Calculated properties

hydroxylated (0001) surface of α-quartz SiO2 with 9.7 geminal silanol groups nm⁻², etch step (*O)SiF3 + CF2(g) → SiF3-CF2-*O (CF2 inserting into the Si-O back bond; once the site has reacted with 1 HF), 1.44 nm² cell by ωB97M-V//r²SCAN+rVV10 with a CCSD(T) cluster correction (remark: r2SCAN+rVV10 missed its lab check on barriers; a higher saddle may lie on the way) -> forward activation barrier starting from the adsorbed reactant 1.76 eV, apparent activation barrier relative to the separated reactants 1.40 eV, reverse barrier 1.78 eV
bare (100) face of TiN, reaction [CH3O]* + Ru(dmbd)(CO)3 → [CH3O]Ru(dmbd)(CO)2* + CO (Ru(dmbd)(CO)3 = tricarbonyl(2,3-dimethylbutadiene)ruthenium) at a full inhibitor layer of trimethoxy(propyl)silane (bound by Si(nPr)(OMe)3 → SiC5H13O2* + CH3O*; 1.7 per nm²), 1.78 nm² cell by r²SCAN+rVV10 (remark: not checked against measurements; its electronic state is in doubt) -> ETS − EIS, with the adsorbed state as initial state (IS) 2.41 eV
otherwise hydrogen-covered silicon (001)-(2×1) surface, reaction SiH2Cl2(g) → SiH2Cl* + Cl* (dissociative adsorption; SiH2Cl goes to the Si atom and Cl to the Ga atom) at the two atoms of one dimer (bare Si and bare Ga), 2.36 nm² cell by HSE06-D3(BJ)//r²SCAN+rVV10 (remark: r2SCAN+rVV10 missed its lab check on barriers) -> surface reaction barrier from the adsorbed reactant, E_act 0.46 eV, relative energy of the transition state (zero = separated reactants) -0.13 eV, reverse barrier 1.07 eV, overall barrier height, largest energy difference between any state and a later, higher one 0.46 eV
Si(111) with a single hydrogen atom chemisorbed on each first-layer silicon atom, etch step (*Si)SiH2Cl + HCl(g) → *SiH + SiH2Cl2(g) (HCl breaking the last Si-Si back bond), 1.15 nm² cell by rev-vdW-DF2//r²SCAN+rVV10 (remark: r2SCAN+rVV10 missed its lab check on barriers) -> E(TS) − E(adsorbed reactants) 1.41 eV, transition state energy ETS referenced to the free reactants 1.19 eV, reverse barrier height measured from the adsorbed product state 1.95 eV
W(110) (clean surface), reaction MeSH → CH3S* + H* (by C-H scission; MeSH = methanethiol), 1.13 nm² cell by RPBE//r²SCAN+rVV10 (remark: r2SCAN+rVV10 missed its lab check on barriers) -> ETS − EIS, with the adsorbed state as initial state (IS) 0.91 eV, ΔETS (vs. separated reactants) 0.02 eV
otherwise hydrogen-covered germanium (001)-(2×1) surface, reaction SiHCl3(g) → SiHCl2* + Cl* (dissociative adsorption; SiHCl2 goes to the Ge atom and Cl to the Si atom) at the two atoms of one dimer (bare Ge and bare Si), 2.56 nm² cell by r²SCAN+rVV10 (remark: this method missed its lab check on barriers) -> surface reaction barrier from the adsorbed reactant, E_act 0.28 eV, relative energy of the transition state (zero = separated reactants) -0.14 eV, reverse barrier 1.98 eV, overall barrier height, largest energy difference between any state and a later, higher one 0.28 eV
amorphous HfO2 with 6.7 OH per nm², reaction Mo(CO)6 → Mo(CO)5* + CO, 1.19 nm² cell by r²SCAN+rVV10 (remark: this method missed its lab check on barriers; one patch of a glass that a learned potential made) -> ETS − EIS, with the adsorbed state as initial state (IS) 1.07 eV, ΔETS (vs. separated reactants) 0.32 eV
AlN(10-10) with each surface Al terminated by one F and each surface N by one H, etch step *AlF + *NH + HF(g) + H2O(g) → *AlF-F + *NH-H + H2O(g) (HF splitting its H-F bond over AlF and NH, with H2O as the proton's relay), 0.93 nm² cell by RPBE//r²SCAN+rVV10 (remark: not checked against measurements) -> E(TS) − E(adsorbed reactants) 1.97 eV, transition state energy ETS referenced to the free reactants 1.45 eV, reverse energy barrier ΔE‡ relative to an intermediate 0.29 eV, overall energy barrier (largest increase from any state to a subsequent one, including desorption) 2.03 eV
clean AlN(10-10), reaction Ga (adatom) + Al (top layer) → Ga (top layer) + Al (adatom) (an adatom's exchange into the top layer), 1.23 nm² cell by RPBE//r²SCAN+rVV10 (remark: not checked against measurements) -> activation energy 2.44 eV, reverse barrier 0.68 eV
otherwise chlorine-covered germanium (001)-(2×1) surface, reaction BH3(g) → BH2* + H* (dissociative adsorption) at the two atoms of one dimer (bare Ge and bare Ge), 2.56 nm² cell by HSE06-D3(BJ)//r²SCAN+rVV10 (remark: r2SCAN+rVV10 missed its lab check on barriers) -> surface reaction barrier from the adsorbed reactant, E_act 0.04 eV, relative energy of the transition state (zero = separated reactants) -1.41 eV
amorphous Al2O3 with 7.2 OH/nm², reaction HfCp2Cl2 → Hf(C5H5)2Cl* + Cl* (HfCp2Cl2 = dichlorobis(cyclopentadienyl)hafnium), 1.11 nm² cell by HSE06-D3(BJ)//r²SCAN+rVV10 (remark: r2SCAN+rVV10 missed its lab check on barriers; one patch of a glass that a learned potential made; the slab has a lower form) -> ETS − EIS, with the adsorbed state as initial state (IS) 0.19 eV, ΔETS (vs. separated reactants) -1.33 eV
otherwise hydrogen-covered 4H-SiC(000-1), reaction PH2* → PH* + H* (decomposition of an adsorbed fragment; the group's H moves to a surface C atom that is two bonds from its site) at two neighbouring top atoms (C-PH2 and bare C), 0.98 nm² cell by HSE06-D3(BJ)//r²SCAN+rVV10 (remark: r2SCAN+rVV10 missed its lab check on barriers) -> activation energy 0.49 eV, reverse barrier 1.49 eV
β-Si3N4(0001) with 6.0 NH2 and 6.0 NH per nm², reaction N-H* + AlMe2(OiPr) → N-AlMe2* + iPrOH (first ligand exchange), 1.50 nm² cell by HSE06-D3(BJ)//r²SCAN+rVV10 (remark: r2SCAN+rVV10 missed its lab check on barriers) -> E(TS) − E(adsorbed reactants) 1.09 eV, transition state energy ETS referenced to the non-interacting reactants -0.80 eV, Ea,rev (from adsorbed products) 0.31 eV, overall energy barrier including desorption (largest rise from any state to a subsequent one) 1.97 eV
fluorinated ZnO(10-10) in the wurtzite structure, 11.9×10¹⁴ F/cm², ligand transfer F* + HCOOH → HCOO* + HF, which hands HCOO to a top Zn atom (originally bonded to 4 F and 1 O), 1.34 nm² cell by rev-vdW-DF2//r²SCAN+rVV10 (remark: r2SCAN+rVV10 missed its lab check on barriers; a lower path may exist; the surface is metastable, as it has a lower form) -> forward activation barrier starting from the adsorbed reactant 0.55 eV, apparent activation barrier relative to the separated reactants -0.37 eV, Ea,rev (from the adsorbed products) 0.08 eV, overall barrier including desorption (largest rise from any state to a later one) 0.82 eV
Ru(0001)-(2×2)-O (0.25 ML, hcp sites), reaction H2 → H* + H* (with one H going to the surface's O), 1.01 nm² cell by r²SCAN+rVV10 (remark: this method missed its lab check on barriers) -> ETS − EIS, with the adsorbed state as initial state (IS) 1.27 eV, ΔETS (vs. separated reactants) 0.56 eV
clean GaAs (111)B substrate with the (2×2) surface structure, reaction Ga(CH3)3(g) → Ga(CH3)2* + CH3* (dissociative adsorption) at two atoms of one trimer (bare As and bare As), 1.66 nm² cell by HSE06-D3(BJ)//r²SCAN+rVV10 (remark: r2SCAN+rVV10 missed its lab check on barriers) -> surface reaction barrier from the adsorbed reactant, E_act 1.49 eV, relative energy of the transition state (zero = separated reactants) 0.78 eV, overall barrier height, largest energy difference between any state and a later, higher one 1.49 eV
organosilicate glass (SiCOH) with two methyl groups to three Si (modelled as Si27C18O45H54), reaction Si-CH3 + CH3OH → Si-OCH3 + CH4 of one molecule with one Si-CH3 bond, at the bond with the lowest transition state found by PBE0-D3(BJ) on r²SCAN+rVV10 geometries (remark: barely checked against measurements; the glass is a bond-switching model; probably about 0.2 eV too low, to judge by coupled cluster on molecules) -> energy barrier relative to the most stable pre-reaction complex at the bond 2.07 eV
Mo(110) (clean surface), reaction RuCp2 → C10H9Ru* + H* (by C-H scission; RuCp2 = bis(cyclopentadienyl)ruthenium), 1.12 nm² cell by optB88-vdW//r²SCAN+rVV10 (remark: r2SCAN+rVV10 missed its lab check on barriers; crowded by its periodic images; the adsorbed molecule has a nearly broken bond) -> ETS − EIS, with the adsorbed state as initial state (IS) 0.76 eV
clean a-InGaZnO4, etch step (*F)2(*O)2(*OH)GaF → the surface without it + GaF3(g) (GaF3 leaving; once the site has reacted with 3 HF), 1.16 nm² cell by ωB97M-V//r²SCAN+rVV10 (remark: not checked against measurements; one patch of a glass that a learned potential made; other bonds change too; the products lie above the transition state; the saddle covers only part of the step; the saddle may be that of another motion) -> activation energy 1.54 eV, overall barrier including desorption (largest rise from any state to a later one) 3.68 eV
hydroxylated m-ZrO2(-111) surface (4.5 bridging OH/nm²), reaction C5H7O2* + H2 → Hacac + H* at a full inhibitor layer of acetylacetone (enol) (bound by Hacac + OH* → C5H7O2* + H2O; 3.0 per nm²), 1.33 nm² cell by ωB97M-V//r²SCAN+rVV10 (remark: r2SCAN+rVV10 missed its lab check on layers' densities and losses) -> ETS − EIS, with the adsorbed state as initial state (IS) 2.33 eV, ΔETS (vs. separated reactants) 2.23 eV, ΔE_rxn (separated reactants → adsorbed products) 2.09 eV, ΔE, separated reactants → separated products 2.87 eV, energy cost of desorbing the volatile by-product 0.78 eV
Si(001)-(2×1):H with one As atom in the nearest like top-layer position not directly bonded to the reaction site, which is itself not part of the H coverage, reaction Cl* + H* → HCl(g) (recombinative desorption) at neighbouring atoms of two dimers in one row (Si-Cl and Si-H), no H on As, 2.36 nm² cell by r²SCAN+rVV10 (remark: this method missed its lab check on barriers) -> activation energy 2.99 eV, activation energy of the reverse reaction starting from the adsorbed products 0.05 eV, overall energy barrier including desorption (largest rise from any state to a later one) 3.15 eV
clean Si0.75Ge0.25(001)-(2×1) surface, reaction PH3(g) → PH2* + H* (dissociative adsorption) at the two atoms of one dimer (bare Si and bare Si), 2.41 nm² cell by RPBE//r²SCAN+rVV10 (remark: r2SCAN+rVV10 missed its lab check on barriers; one random arrangement of the alloy) -> surface reaction barrier from the adsorbed reactant, E_act 0.80 eV, relative energy of the transition state (zero = separated reactants) 0.02 eV, reverse barrier 1.72 eV